According to HISS, a sheet of Hf4ZrS4Se6 (Cm) (2 layers) has a calculated Eg^dir of 1.785 eV.
According to r2SCAN, a neutral H interstitial in InMnGaF6 (P312) (27-atom cell, from the pure elements) has an E_f of 2.1 eV.